With r²SCAN, we obtain for an O atom (bonded to 2 In, 1 Ga and 1 Zn; 2.79 Å from the defect) at interstitial H (charge -1; as a hydroxyl; nearest metals In at 2.5 Å, In at 2.7 Å, Zn at 2.8 Å, In at 2.8 Å and In at 3.1 Å) in low-density amorphous InGaZnO4 (5.24 g/cm³) (remark: not checked against measurements; a learned potential made the glass; metals trap two of the electrons, and in HSE06 such forms are almost never as stable as charge +1; includes a lasting rearrangement of the glass; without the cell's charged background, about 0.2 eV higher per unit of positive charge; with the core hole its sign may differ) an initial-state O 1s binding-energy shift (relative to its element's mean in the defect-free film) of 0.46 eV and an initial-state O 1s binding-energy shift (relative to the same atom without the defect) of 0.13 eV.